DFT results

1. In8N7As (space group Pm), neutral vacant In site (Va_In) (site 5 of 8), 32-atom cell, from the pure elements: DFT-r2SCAN (remark: doubtful: the cell, or its vacuum, may be too small for this result) defect formation enthalpy ΔH_f 4.9 eV
2. SrCuGaSi2 (space group I-4m2), neutral vacant Ga site (Va_Ga), 25-atom cell, from the pure elements: r2SCAN+D4 defect formation enthalpy ΔH_f 0.6 eV
3. ZnNbF6 (space group P312), neutral Nb interstitial, 24-atom cell, from the pure elements: DFT-r2SCAN defect formation enthalpy ΔH_f 0.6 eV
4. ordered ZnSe0.125Te0.875 (space group P3m1), neutral H at an interstitial site (H_i), 48-atom cell, from the pure elements: DFT-HSE06 (remark: doubtful: it includes the strain energy of another functional's geometry) defect formation enthalpy ΔH_f 2.5 eV